Relaxed structures from a DFT study of C on Si's site near the interface of nitrided SiO2 on the polar faces of 4H-SiC

They can include metastable forms and reference structures, such as a clean host or a free molecule. Learned potentials proposed many of the starting structures, and made any amorphous part.

A periodic cell (C84H3N13O62Si121, charge +2, net moment 2 μB), relaxed in r2SCAN:
283
Lattice="11.0972 0 0 -0.4268 11.089 0 -0.4669 -0.38 26.8402" pbc="T T T"
O 6.041 5.789 0.202
C 8.016 0.704 0.542
C 2.036 2.042 0.714
C 6.452 7 0.688
C 3.35 7.293 0.719
C 0.225 7.952 0.675
C 10.157 2.94 0.781
C 1.233 5.065 0.848
N 5.008 1.384 0.932
N 7.128 3.512 0.944
N 4.129 4.193 0.947
N 8.452 8.882 0.883
N 5.417 9.676 0.879
N 2.466 10.25 0.939
N 10.581 10.994 0.896
N 9.262 5.833 0.973
Si 9.755 1.145 1.307
Si 5.794 4.581 1.298
Si 5.036 8.009 1.319
Si 2.018 8.553 1.332
Si 10.099 9.333 1.302
Si 7.142 10.056 1.256
Si 1.594 0.326 1.368
Si 6.705 1.851 1.356
Si 3.731 2.544 1.383
Si 0.783 3.335 1.417
Si 8.793 4.128 1.405
Si 2.963 5.502 1.418
Si 8.149 7.182 1.358
Si 4.141 10.798 1.382
Si -0.139 6.251 1.454
C 9.701 1.144 3.208
C 6.721 1.854 3.242
C 5.872 4.861 3.173
C 8.012 7.087 3.245
C 4.999 7.821 3.215
C 2.006 8.505 3.227
C 10.154 9.256 3.213
C 7.147 10.047 3.184
C 1.596 0.387 3.256
C 3.718 2.59 3.269
C 0.76 3.342 3.283
C 8.844 4.095 3.27
C 2.898 5.569 3.279
C -0.104 6.296 3.303
C 4.144 10.75 3.267
Si 8.855 10.499 3.844
Si 6.284 0.147 3.887
Si 3.296 0.878 3.911
Si 0.314 1.614 3.882
Si 8.418 2.361 3.877
Si 5.439 3.105 3.864
Si 2.465 3.838 3.909
Si 10.558 4.57 3.907
Si 7.57 5.351 3.858
Si 4.601 6.085 3.857
Si 1.606 6.794 3.898
Si 9.713 7.554 3.898
Si 6.721 8.317 3.852
Si 3.713 9.028 3.882
Si 0.74 9.75 3.88
C 6.284 0.145 5.785
C 3.3 0.883 5.798
C 0.311 1.616 5.774
C 8.423 2.36 5.771
C 5.445 3.114 5.76
C 2.456 3.845 5.79
C 10.557 4.578 5.788
C 7.563 5.336 5.757
C 4.597 6.071 5.758
C 1.6 6.799 5.79
C 9.703 7.546 5.785
C 6.71 8.294 5.761
C 3.717 9.016 5.782
C 0.741 9.745 5.776
C 8.849 10.49 5.751
Si 1.591 0.379 6.402
Si 9.701 1.119 6.387
Si 6.717 1.872 6.402
Si 3.74 2.613 6.401
Si 0.745 3.344 6.401
Si 8.84 4.095 6.385
Si 5.866 4.838 6.398
Si 2.892 5.572 6.4
Si -0.115 6.31 6.402
Si 7.99 7.056 6.4
Si 5.008 7.79 6.403
Si 2.017 8.52 6.424
Si 10.129 9.266 6.408
Si 7.141 10.007 6.402
Si 4.151 10.738 6.419
C 1.588 0.374 8.283
C 9.694 1.114 8.268
C 6.709 1.875 8.296
C 3.741 2.615 8.284
C 0.741 3.348 8.284
C 8.83 4.101 8.264
C 5.855 4.833 8.294
C 2.887 5.573 8.284
C -0.127 6.317 8.282
C 7.987 7.051 8.299
C 4.999 7.785 8.3
C 2.01 8.519 8.322
C 10.125 9.269 8.303
C 7.132 10.003 8.297
C 4.144 10.736 8.314
Si -0.112 -0.099 8.937
Si 7.992 0.636 8.931
Si 5.005 1.373 8.94
Si 2.042 2.087 8.888
Si 10.098 2.846 8.862
Si 7.138 3.602 8.929
Si 4.155 4.336 8.942
Si 1.174 5.103 8.887
Si 9.275 5.812 8.929
Si 6.281 6.553 8.938
Si 8.419 8.777 8.937
Si 5.427 9.499 8.946
Si 3.297 7.286 8.956
Si 0.298 8.027 8.954
Si 2.436 10.241 8.96
C 10.083 2.846 10.714
C -0.111 -0.089 10.842
C 7.987 0.642 10.828
C 4.992 1.374 10.834
C 2.046 2.076 10.75
C 7.138 3.607 10.825
C 1.165 5.118 10.751
C 9.271 5.81 10.833
C 6.275 6.554 10.836
C 8.415 8.787 10.832
C 5.414 9.491 10.846
C 4.147 4.338 10.852
C 3.28 7.279 10.864
C 0.279 8.025 10.862
C 2.421 10.237 10.87
Si 0.726 3.349 11.158
Si 9.704 1.157 11.445
Si 6.697 1.885 11.449
Si 8.861 4.077 11.448
Si 7.987 7.059 11.445
Si 1.585 0.405 11.516
Si 3.701 2.612 11.471
Si 5.861 4.834 11.484
Si 2.841 5.552 11.499
Si -0.126 6.287 11.5
Si 4.982 7.762 11.503
Si 1.979 8.504 11.502
Si 10.115 9.29 11.488
Si 7.117 10.01 11.461
Si 4.136 10.735 11.473
C 0.731 3.333 12.882
C 9.722 1.177 13.342
C 6.682 1.89 13.315
C 7.993 7.065 13.307
C 7.108 10.015 13.345
C 3.686 2.617 13.375
C 8.896 4.056 13.369
C 5.899 4.837 13.394
C 2.82 5.509 13.436
C 4.965 7.729 13.424
C 1.962 8.488 13.386
C 10.109 9.317 13.395
C 4.133 10.715 13.362
C 1.587 0.42 13.503
C -0.135 6.257 13.454
Si 0.352 1.847 13.914
Si 8.4 2.365 13.945
Si 2.207 3.743 13.905
Si -0.38 4.39 13.921
Si 7.651 5.341 13.936
Si 6.251 0.166 13.957
Si 3.328 0.894 14.02
Si 5.418 3.134 14
Si 9.666 7.593 13.98
Si 6.693 8.272 13.984
Si 3.675 8.987 13.952
Si 8.801 10.559 13.957
Si 4.546 5.97 14.068
Si 1.556 6.735 14.105
Si 0.71 9.747 14.095
C 0.731 3.307 15.208
H 6.703 8.27 15.465
O 3.633 0.972 15.642
O 8.385 2.188 15.583
O 7.915 5.473 15.551
O 3.472 8.937 15.575
O 8.557 10.736 15.592
N 6.298 0.409 15.697
O 4.544 5.682 15.705
N 9.476 7.794 15.691
N 5.371 3.104 15.756
N 0.724 9.427 15.841
N 1.609 6.79 15.885
Si 7.921 0.746 16.208
Si 5.056 1.465 16.302
H 0.716 3.281 16.297
Si 2.119 8.43 16.32
Si 8.955 6.332 16.449
Si 4.997 4.492 16.739
O 10.326 5.447 16.686
Si 10.453 8.792 16.728
Si 0.569 6.254 17.195
O 6.109 5.149 17.728
O -0.008 7.683 17.746
O 7.908 0.828 17.789
O 3.886 3.924 17.822
O 8.211 6.753 17.793
O 2.57 8.384 17.849
O 4.907 1.517 17.919
O 9.763 9.714 17.868
Si 6.854 6.321 18.547
O 1.047 5.638 18.645
Si 3.986 2.588 18.749
O 5.929 7.642 18.717
O 0.258 0.672 18.908
O 2.519 1.97 18.998
Si 7.596 0.351 19.288
Si 9.994 10.478 19.273
Si 2.433 8.825 19.383
O 6.006 10.304 19.359
O 2.041 10.393 19.377
Si 1.722 0.726 19.606
O 8.975 -0.255 19.839
Si 5.501 8.801 19.764
O 7.392 5.76 19.963
O 3.911 8.743 20.029
O 7.361 1.708 20.138
Si 0.601 6.371 20.058
O 1.379 7.818 20.12
O 4.635 2.837 20.205
O 10.057 6.23 20.281
O -0.392 9.81 20.614
Si 8.722 5.452 20.825
O 8.925 3.829 20.899
O 1.469 0.832 21.222
O 6.188 8.391 21.168
Si 7.909 2.639 21.353
O 1.156 5.62 21.396
Si 5.141 2.613 21.71
O 6.56 3.369 21.929
Si 0.241 10.65 21.873
O 5.444 1.075 22.133
O 7.743 10.185 22.241
O 8.305 5.919 22.335
O 8.597 1.697 22.482
Si 6.589 9.114 22.535
O 3.988 3.15 22.717
O 10.582 0.04 22.845
O 1.299 9.858 22.832
Si 9.006 0.225 23.032
Si 1.2 5.76 22.989
O 5.337 9.825 23.255
Si 5.315 0.258 23.523
O 2.279 6.88 23.458
O 7.077 7.97 23.544
O 1.768 4.36 23.561
Si 7.572 6.472 23.627
O -0.2 6.131 23.704
O 3.751 0.257 23.844
Si 3.13 3.634 23.964
O 6.196 5.488 23.993
Si 2.123 10.332 24.149
C 5.001 5.761 24.357
O 4.639 6.992 24.472
O 8.627 -0.048 24.601
O 4.176 4.813 24.629
O 6.167 0.889 24.765
Si 3.004 7.454 24.754
O 2.81 9.028 24.845
O 8.522 6.401 24.902
O 2.694 2.551 25.064
Si 10.078 6.018 25.108
O 1.611 0.088 25.155
O 0.002 2.117 25.196
O 8.323 2.341 25.314
O 10.032 4.429 25.435
Si 7.625 0.856 25.511
Si 1.475 1.62 25.685
Si 9.784 2.871 25.802
O 2.655 6.713 26.127
O -0.308 7.138 26.09
H 0.807 4.683 26.598

A periodic cell (C84H3N13O62Si121), relaxed in r2SCAN:
283
Lattice="11.0972 0 0 -0.4268 11.089 0 -0.4669 -0.38 26.8402" pbc="T T T"
C 8.021 0.673 0.583
C 2.061 2.039 0.685
C 6.403 6.643 0.745
C 3.402 7.313 0.699
C 10.153 2.933 0.773
C 1.222 5.05 0.842
N 5.054 1.393 0.937
N 8.439 8.82 0.924
N 5.457 9.588 0.91
N 10.581 11.005 0.925
N 7.182 3.584 0.988
N 4.187 4.266 0.955
N 9.29 5.85 0.982
C 0.307 8.093 1.041
N 2.514 10.28 0.968
Si 5.881 4.792 1.187
Si 9.751 1.152 1.324
Si 3.783 2.589 1.345
Si 10.076 9.366 1.329
Si 7.147 10.026 1.3
Si 1.625 0.345 1.381
Si 6.732 1.906 1.362
Si 0.792 3.322 1.395
Si 8.828 4.137 1.424
Si 2.967 5.505 1.371
Si -0.114 6.275 1.408
Si 8.114 7.112 1.426
Si 5.082 7.906 1.378
Si 2.081 8.61 1.37
Si 4.199 10.789 1.382
C 9.719 1.154 3.227
C 6.749 1.875 3.25
C 3.743 2.607 3.248
C 5.896 4.867 3.186
C 7.171 10.046 3.22
C 1.62 0.394 3.265
C 0.779 3.342 3.273
C 8.878 4.11 3.29
C 2.918 5.587 3.26
C -0.074 6.312 3.3
C 8.03 7.08 3.288
C 5.055 7.807 3.255
C 2.067 8.518 3.281
C 10.175 9.26 3.261
C 4.187 10.758 3.271
Si 6.315 0.169 3.9
Si 3.33 0.895 3.903
Si 0.337 1.625 3.891
Si 8.441 2.38 3.893
Si 5.464 3.137 3.852
Si 2.488 3.849 3.891
Si 10.588 4.576 3.907
Si 7.577 5.343 3.886
Si 4.631 6.07 3.872
Si 1.638 6.797 3.906
Si 9.736 7.547 3.917
Si 6.752 8.318 3.896
Si 3.777 9.036 3.904
Si 0.774 9.763 3.897
Si 8.863 10.524 3.872
C 6.306 0.163 5.797
C 3.32 0.897 5.795
C 0.329 1.63 5.782
C 8.44 2.376 5.785
C 5.46 3.125 5.763
C 2.473 3.858 5.783
C 10.578 4.593 5.793
C 7.579 5.345 5.783
C 4.609 6.08 5.776
C 1.617 6.812 5.798
C 9.72 7.556 5.801
C 6.731 8.305 5.792
C 3.745 9.03 5.8
C 0.76 9.758 5.79
C 8.867 10.504 5.772
Si 1.611 0.398 6.407
Si 9.717 1.14 6.402
Si 6.73 1.892 6.413
Si 3.757 2.629 6.401
Si 0.764 3.36 6.405
Si 8.856 4.111 6.398
Si 5.877 4.846 6.412
Si 2.907 5.582 6.408
Si -0.097 6.323 6.413
Si 8.005 7.064 6.421
Si 5.025 7.798 6.422
Si 2.039 8.533 6.433
Si 10.146 9.279 6.421
Si 7.153 10.022 6.423
Si 4.17 10.758 6.429
C 1.6 0.391 8.286
C 9.704 1.131 8.281
C 6.72 1.892 8.308
C 3.75 2.629 8.286
C 0.752 3.362 8.288
C 8.843 4.116 8.275
C 5.864 4.845 8.306
C 2.895 5.586 8.291
C -0.116 6.332 8.289
C 7.997 7.066 8.315
C 5.009 7.799 8.315
C 2.022 8.536 8.328
C 10.135 9.286 8.312
C 7.142 10.021 8.313
C 4.156 10.754 8.323
Si -0.103 -0.077 8.943
Si 7.997 0.658 8.944
Si 5.011 1.395 8.948
Si 2.05 2.108 8.892
Si 10.106 2.867 8.872
Si 7.145 3.62 8.941
Si 4.159 4.351 8.948
Si 1.179 5.12 8.892
Si 9.281 5.828 8.936
Si 6.284 6.568 8.949
Si 8.424 8.797 8.946
Si 3.303 7.302 8.961
Si 0.305 8.046 8.956
Si 5.432 9.518 8.958
Si 2.444 10.263 8.963
C 10.086 2.865 10.723
C -0.107 -0.066 10.849
C 7.989 0.663 10.843
C 4.995 1.394 10.846
C 2.046 2.098 10.756
C 7.14 3.625 10.84
C 1.167 5.133 10.753
C 9.271 5.827 10.836
C 6.273 6.568 10.845
C 8.415 8.808 10.838
C 4.147 4.351 10.857
C 3.28 7.298 10.867
C 0.28 8.047 10.862
C 5.414 9.51 10.861
C 2.426 10.26 10.872
Si 0.732 3.364 11.163
Si 7.987 7.076 11.439
Si 1.591 0.425 11.516
Si 9.709 1.175 11.452
Si 6.7 1.902 11.462
Si 3.704 2.625 11.477
Si 8.865 4.093 11.455
Si 5.858 4.845 11.489
Si 2.846 5.565 11.491
Si -0.124 6.305 11.49
Si 4.983 7.775 11.508
Si 1.984 8.528 11.49
Si 10.117 9.311 11.482
Si 7.119 10.028 11.47
Si 4.14 10.755 11.48
C 0.72 3.36 12.888
C 6.674 1.912 13.335
C 7.98 7.088 13.297
C 9.715 1.204 13.355
C 3.675 2.634 13.39
C 8.887 4.084 13.384
C 5.879 4.851 13.405
C 2.812 5.531 13.422
C -0.145 6.288 13.437
C 4.952 7.746 13.436
C 1.955 8.524 13.371
C 10.099 9.347 13.387
C 7.098 10.04 13.36
C 4.125 10.741 13.374
C 1.583 0.447 13.513
Si 0.35 1.872 13.917
Si 2.202 3.767 13.901
Si -0.384 4.42 13.921
Si 7.627 5.364 13.922
Si 3.668 9.012 13.948
Si 6.24 0.189 13.976
Si 3.324 0.914 14.046
Si 8.394 2.389 13.956
Si 5.403 3.146 14.019
Si 1.552 6.772 14.05
Si 9.654 7.622 13.957
Si 6.684 8.291 13.984
Si 8.792 10.585 13.964
Si 4.527 5.98 14.081
Si 0.698 9.775 14.085
C 0.733 3.336 15.209
O 7.836 5.528 15.538
H 6.693 8.283 15.464
O 8.371 2.212 15.598
O 3.449 8.974 15.57
O 8.544 10.767 15.603
N 6.278 0.434 15.723
O 3.623 0.982 15.678
O 4.486 5.664 15.72
N 9.426 7.849 15.662
N 5.33 3.109 15.781
N 1.596 6.834 15.811
N 0.693 9.457 15.836
Si 7.902 0.772 16.223
H 0.725 3.309 16.299
Si 2.092 8.459 16.3
Si 5.035 1.484 16.363
Si 8.901 6.382 16.401
O 10.272 5.475 16.522
Si 10.415 8.818 16.714
Si 4.964 4.487 16.769
Si 0.522 6.262 17.039
O 6.138 5.135 17.671
O -0.048 7.66 17.677
O 7.87 0.852 17.805
O 8.213 6.773 17.781
O 2.54 8.393 17.826
O 3.927 3.941 17.942
O 9.722 9.695 17.888
O 4.934 1.57 17.996
O 1.02 5.571 18.415
Si 6.866 6.283 18.526
O 5.91 7.578 18.701
O 0.267 0.641 18.86
Si 3.993 2.605 18.891
O 2.534 1.918 18.969
Si 7.537 0.33 19.29
O 5.994 10.233 19.333
Si 9.968 10.49 19.279
Si 2.401 8.765 19.382
O 2.02 10.339 19.425
Si 1.717 0.696 19.596
O 8.951 -0.2 19.834
Si 5.488 8.73 19.761
O 7.41 5.632 19.887
Si 0.593 6.24 19.857
O 1.323 7.714 20.026
O 3.892 8.663 20.012
O 7.199 1.634 20.182
O 10.065 6.059 20.196
O 4.449 2.837 20.441
O -0.428 9.839 20.623
Si 8.703 5.366 20.823
O 1.306 5.297 20.944
O 8.79 3.734 21.019
O 6.236 8.311 21.127
O 1.428 0.865 21.19
Si 7.767 2.523 21.428
Si 0.235 10.683 21.877
Si 4.898 2.727 22.025
O 6.452 3.19 22.091
O 8.214 6.034 22.222
O 8.006 9.889 22.241
O 8.449 1.491 22.48
Si 1.152 5.29 22.53
Si 6.663 9.04 22.488
O 4.766 1.198 22.567
O 1.311 9.873 22.752
O 10.604 0.089 22.884
Si 9.011 0.077 23.043
O 1.55 3.809 23.029
O -0.391 5.49 23.027
O 5.502 10.018 22.956
O 4.1 3.645 23.096
O 2.018 6.49 23.204
Si 7.706 6.523 23.647
O 6.923 7.912 23.61
Si 5.125 0.1 23.701
Si 2.789 3.715 24.072
O 6.608 5.395 24.227
Si 1.893 9.887 24.28
O 3.397 10.497 24.32
O 8.549 -0.198 24.594
Si 10.286 5.672 24.581
O 8.964 6.61 24.654
O 1.793 8.393 24.816
O 6.069 0.704 24.897
O 2.585 2.326 24.909
Si 2.016 6.677 24.869
O 2.669 5.006 25.037
O 1.493 -0.108 25.187
O -0.078 1.947 25.217
O 9.855 4.259 25.239
O 8.256 2.186 25.325
C 6.074 5.339 25.415
O 0.434 6.341 25.372
Si 7.567 0.712 25.528
Si 1.422 1.451 25.634
Si 9.716 2.742 25.765
O 5.519 4.349 25.862
O 6.202 6.449 26.138
O 3.108 7.026 26.161
H 0.782 4.659 26.594

A periodic cell (C84H3N13O62Si121, charge +2), relaxed in HSE06:
283
Lattice="11.0972 0 0 -0.4268 11.089 0 -0.4669 -0.38 26.8402" pbc="T T T"
O 6.057 5.873 0.387
C 8.02 0.704 0.553
C 2.041 2.052 0.724
C 3.349 7.306 0.718
C 0.216 7.95 0.67
C 10.157 2.945 0.802
C 6.447 6.992 0.844
N 5.009 1.39 0.948
C 1.241 5.067 0.861
N 8.447 8.875 0.89
N 5.415 9.686 0.888
N 10.58 10.998 0.909
N 7.126 3.521 0.963
N 4.147 4.204 0.969
N 9.266 5.84 0.998
N 2.464 10.256 0.951
Si 9.757 1.148 1.331
Si 2.005 8.562 1.345
Si 10.108 9.341 1.316
Si 7.144 10.067 1.287
Si 1.593 0.334 1.386
Si 6.707 1.844 1.377
Si 3.731 2.545 1.407
Si 0.787 3.338 1.439
Si 8.802 4.126 1.44
Si 5.789 4.518 1.406
Si 2.964 5.511 1.442
Si 8.226 7.202 1.423
Si 4.975 8.073 1.377
Si 4.13 10.815 1.403
Si -0.124 6.253 1.474
C 9.7 1.143 3.22
C 5.87 4.847 3.224
C 5.007 7.808 3.234
C 2.003 8.502 3.232
C 10.149 9.252 3.216
C 7.147 10.044 3.195
C 1.593 0.387 3.264
C 6.722 1.85 3.254
C 3.717 2.589 3.281
C 0.761 3.342 3.295
C 8.844 4.093 3.289
C 2.898 5.569 3.292
C -0.104 6.294 3.315
C 7.992 7.077 3.268
C 4.144 10.747 3.275
Si 6.283 0.145 3.909
Si 3.291 0.876 3.93
Si 0.314 1.613 3.902
Si 8.42 2.355 3.902
Si 5.434 3.084 3.904
Si 2.463 3.834 3.931
Si 10.562 4.566 3.93
Si 7.573 5.333 3.902
Si 4.592 6.072 3.897
Si 1.605 6.793 3.921
Si 9.723 7.552 3.92
Si 6.72 8.325 3.886
Si 3.7 9.032 3.904
Si 0.738 9.75 3.895
Si 8.858 10.5 3.865
C 6.283 0.143 5.792
C 3.297 0.88 5.804
C 0.309 1.614 5.781
C 8.42 2.358 5.781
C 5.442 3.107 5.778
C 2.455 3.843 5.799
C 10.555 4.575 5.797
C 7.561 5.333 5.776
C 4.594 6.069 5.774
C 1.597 6.797 5.797
C 9.696 7.543 5.79
C 6.707 8.292 5.772
C 3.715 9.011 5.787
C 0.737 9.742 5.779
C 8.846 10.487 5.756
Si 1.587 0.377 6.415
Si 9.699 1.117 6.402
Si 6.716 1.868 6.423
Si 3.735 2.61 6.42
Si 0.742 3.342 6.417
Si 8.838 4.092 6.405
Si 5.861 4.833 6.422
Si 2.886 5.57 6.419
Si -0.119 6.307 6.416
Si 7.986 7.054 6.421
Si 5.003 7.789 6.423
Si 2.011 8.518 6.439
Si 10.126 9.267 6.422
Si 7.139 10.008 6.42
Si 4.148 10.737 6.434
C 1.587 0.369 8.282
C 9.693 1.109 8.271
C 6.709 1.869 8.301
C 3.739 2.611 8.287
C 0.74 3.343 8.287
C 8.829 4.097 8.269
C 5.853 4.828 8.3
C 2.885 5.57 8.288
C -0.129 6.315 8.282
C 7.985 7.048 8.303
C 4.997 7.781 8.304
C 2.009 8.516 8.323
C 10.123 9.265 8.304
C 7.131 9.999 8.301
C 4.143 10.731 8.315
Si -0.115 -0.1 8.941
Si 7.989 0.635 8.936
Si 5 1.372 8.944
Si 2.038 2.084 8.89
Si 10.094 2.844 8.865
Si 7.134 3.599 8.936
Si 4.148 4.334 8.95
Si 1.168 5.102 8.89
Si 9.271 5.809 8.934
Si 6.276 6.552 8.945
Si 8.416 8.776 8.942
Si 3.292 7.284 8.961
Si 0.294 8.026 8.957
Si 5.423 9.499 8.951
Si 2.431 10.24 8.963
C 2.045 2.071 10.743
C 10.082 2.84 10.708
C 1.165 5.113 10.745
C -0.111 -0.093 10.838
C 7.987 0.638 10.825
C 4.991 1.369 10.831
C 7.137 3.602 10.823
C 9.271 5.804 10.829
C 6.274 6.549 10.833
C 8.414 8.783 10.827
C 5.413 9.486 10.842
C 4.146 4.333 10.85
C 3.279 7.274 10.86
C 0.278 8.021 10.857
C 2.421 10.232 10.866
Si 0.731 3.339 11.141
Si 9.707 1.149 11.436
Si 6.699 1.877 11.438
Si 8.864 4.068 11.439
Si 7.989 7.052 11.434
Si 1.587 0.398 11.506
Si 3.702 2.604 11.46
Si 5.863 4.825 11.476
Si 2.843 5.544 11.491
Si -0.123 6.279 11.491
Si 4.984 7.754 11.495
Si 1.982 8.497 11.491
Si 10.116 9.283 11.477
Si 7.118 10.003 11.451
Si 4.138 10.728 11.463
C 0.728 3.331 12.863
C 9.723 1.174 13.331
C 6.68 1.886 13.304
C 7.993 7.062 13.294
C 7.106 10.012 13.332
C 4.131 10.71 13.35
C 3.682 2.614 13.363
C 8.897 4.053 13.356
C 5.898 4.833 13.384
C 2.818 5.504 13.424
C -0.137 6.254 13.441
C 4.963 7.723 13.412
C 1.959 8.483 13.374
C 10.107 9.313 13.383
C 1.585 0.418 13.489
Si 6.25 0.162 13.937
Si 0.353 1.843 13.888
Si 8.402 2.359 13.924
Si 2.205 3.736 13.879
Si -0.379 4.383 13.895
Si 7.654 5.335 13.916
Si 3.676 8.981 13.933
Si 8.799 10.556 13.938
Si 3.328 0.89 13.999
Si 5.415 3.128 13.98
Si 4.546 5.962 14.048
Si 9.668 7.586 13.959
Si 6.694 8.267 13.964
Si 1.556 6.729 14.083
Si 0.71 9.743 14.07
C 0.73 3.301 15.176
H 6.707 8.267 15.443
O 7.924 5.468 15.532
O 3.634 0.968 15.621
O 8.383 2.184 15.563
O 3.47 8.929 15.556
O 8.55 10.734 15.573
N 6.296 0.409 15.679
N 5.367 3.1 15.74
O 4.542 5.673 15.687
N 9.482 7.786 15.674
N 0.721 9.422 15.818
N 1.607 6.787 15.867
Si 7.917 0.746 16.179
Si 5.053 1.463 16.275
H 0.716 3.272 16.264
Si 2.112 8.428 16.286
Si 8.963 6.325 16.424
Si 4.996 4.487 16.715
O 10.33 5.441 16.674
Si -0.637 8.782 16.703
Si 0.569 6.254 17.169
O 6.104 5.15 17.71
O -0.007 7.676 17.729
O 7.908 0.831 17.764
O 3.897 3.922 17.816
O 8.215 6.74 17.771
O 2.555 8.406 17.821
O 4.899 1.512 17.894
O 9.785 9.708 17.852
Si 6.86 6.314 18.519
O 1.05 5.64 18.626
Si 3.986 2.58 18.724
O 5.946 7.638 18.713
O 0.26 0.673 18.895
O 2.518 1.97 18.982
Si 10 10.477 19.249
Si 7.603 0.344 19.254
O 6.013 10.301 19.336
Si 2.432 8.83 19.352
O 2.041 10.397 19.387
Si 1.721 0.729 19.589
Si 5.502 8.804 19.737
O 8.977 -0.265 19.809
O 7.398 5.754 19.939
Si 0.603 6.38 20.027
O 3.912 8.741 19.991
O 7.37 1.69 20.126
O 1.383 7.822 20.097
O 4.625 2.809 20.193
O 10.063 6.223 20.262
O -0.393 9.826 20.607
Si 8.729 5.445 20.788
O 8.925 3.824 20.879
O 1.463 0.851 21.205
O 6.168 8.416 21.161
Si 7.91 2.634 21.326
O 1.147 5.648 21.389
Si 5.144 2.605 21.688
O 6.56 3.363 21.899
Si 0.238 10.674 21.854
O 5.45 1.079 22.147
O 7.753 10.191 22.239
O 8.318 5.917 22.306
O 8.59 1.707 22.475
Si 6.593 9.129 22.518
O 4.005 3.152 22.712
O 10.583 0.062 22.834
O 1.294 9.895 22.829
Si 9.008 0.239 23.019
Si 1.194 5.764 22.976
O 5.361 9.837 23.273
Si 5.327 0.265 23.532
O 1.782 4.366 23.529
O 2.261 6.883 23.472
O 7.091 7.974 23.516
Si 7.586 6.479 23.584
O -0.195 6.116 23.722
O 3.766 0.259 23.862
Si 3.135 3.639 23.941
O 6.189 5.513 23.959
Si 2.12 10.354 24.143
C 4.998 5.781 24.313
O 4.632 7.005 24.442
O 8.633 -0.03 24.593
O 4.185 4.835 24.605
Si 2.998 7.47 24.747
O 6.174 0.893 24.781
O 2.788 9.039 24.839
O 8.514 6.396 24.878
O 2.694 2.582 25.065
Si 10.07 6.02 25.113
O 1.622 0.116 25.158
O 0.01 2.144 25.22
O 8.328 2.345 25.341
Si 7.634 0.859 25.513
O 10.018 4.442 25.475
Si 1.485 1.642 25.691
Si 9.785 2.879 25.825
O 2.703 6.744 26.142
O -0.33 7.138 26.108
H 0.805 4.685 26.612
